Computed values

Calculations on carbon (Fd3̄m) (fully relaxed (111)[1̄1̄2] shear deformation) with PBEsol (remark: not checked against measurements; the crystal gives way abruptly) yield an engineering shear strain γ at the ideal shear strength of 28 %.
With r2SCAN, we obtain for gallium oxide (C2/m) (monoclinic β-gallia structure with a > c > b and β = 104°, sheared along [001] on (100), all other stresses zero) (remark: not checked against measurements) an engineering shear strain γ at the ideal shear strength of 21.9 %.
With PBEsol, we obtain for nickel monoaluminide (Pm3̄m) (fully relaxed (112)[1̄1̄1] shear deformation) (remark: not checked against measurements) an engineering shear strain γ at the ideal shear strength of 38.5 %.
With RPBE, we obtain for hafnium nitride (Fm3̄m) (fully relaxed (001)[110] shear deformation) (remark: not checked against measurements) an engineering shear strain γ at the ideal shear strength of 28 %.
Calculations on lanthanum oxide (P3̄m1) (A-type structure, in shear on (11-20) along [0001], other stresses relaxed) with r2SCAN (remark: not checked against measurements; the indices depend on the axes' setting, which may be turned 180° about c from the usual one) yield an engineering shear strain γ at the ideal shear strength of 35 %.
Calculations on lithium niobate (R3c) (LiNbO₃-type, (0001)[1̄100] shear, other stress components relaxed) with r2SCAN (remark: not checked against measurements) yield an engineering shear strain γ at the ideal shear strength of 18.9 %.
Calculations on hafnium oxide (P2₁/c) (baddeleyite-type, a < b < c setting, β = 100°, relaxed (pure) shear on the (101)[010] slip system) with RPBE (remark: not checked against measurements) yield an engineering shear strain γ at the ideal shear strength of 13.3 %.
With RPBE, we obtain for AlN (P63mc) (wurtzite structure, in shear on (10-10) along [0001], other stresses relaxed) (remark: not checked against measurements; in r2SCAN an instability sets in before the peak) an engineering shear strain γ at the ideal shear strength of 31.5 %.
With PBEsol, we obtain for boron nitride (F4̄3m) (fully relaxed (111)[11̄0] shear deformation) (remark: not checked against measurements; the crystal gives way abruptly) an engineering shear strain γ at the ideal shear strength of 31.5 %.
With r2SCAN, we obtain for tantalum nitride (P6̄m2) (WC-type, (101̄0)[1̄21̄0] shear, other stress components relaxed) (remark: not checked against measurements) an engineering shear strain γ at the ideal shear strength of 28 %.
Calculations on lithium tantalate (R3c) (LiNbO₃-type, (011̄2)[01̄11] shear, other stress components relaxed) with PBEsol (remark: not checked against measurements) yield an engineering shear strain γ at the ideal shear strength of 17.5 %.
Calculations on silicon (Fd3̄m) (fully relaxed (111)[11̄0] shear deformation) with RPBE (remark: not checked against measurements) yield an engineering shear strain γ at the ideal shear strength of 28 %.
Calculations on gallium nitride (P6₃mc) (wurtzite phase, under pure shear stress on the (112̄2) plane in the [1̄1̄23] direction) with RPBE (remark: not checked against measurements) yield an engineering shear strain γ at the ideal shear strength of 28 %.
With PBEsol, we obtain for Pd (Fm-3m) (in shear on (111) along [11-2], other stresses relaxed) (remark: not checked against measurements) an engineering shear strain γ at the ideal shear strength of 17.5 %.
Calculations on TiSi2 (Fddd) (C54 structure, axes b < a < c, in shear on (011) along [0-11], other stresses relaxed) with PBEsol (remark: not checked against measurements) yield an engineering shear strain γ at the ideal shear strength of 23.4 %.
Calculations on zinc oxide (P6₃mc) (wurtzite phase, under pure shear stress on the (112̄0) plane in the [0001] direction) with r2SCAN (remark: not checked against measurements; in r2SCAN an instability sets in before the peak) yield an engineering shear strain γ at the ideal shear strength of 29.4 %.